DFT results

Formula & Symmetry & System & Functional & Remark & E$_{vac}$ − E$_{CBM}$ [eV] \\
\hline
orthorhombic Cd1 Mg1 Te3 Zn1 & Imm2 & (010) surface plane, 11.2-Å-thick slab & r2SCAN & - & 3.45 \\
Br1 H1 S1 Zr1 & - & ultrathin sheet & PBEsol & doubtful & 4.59 \\
hexagonal Al1 H1 P1 Rb1 & P6$_{3}$mc & (11$\bar{2}$0) surface plane, 9.9-Å-thick slab & r2SCAN & - & 1.69 \\
Ca1 Sn1 Sr1 & - & (110) slab, ~11 Å thick, outermost Ca replaced by Mg & N12-SX & - & 2.68 \\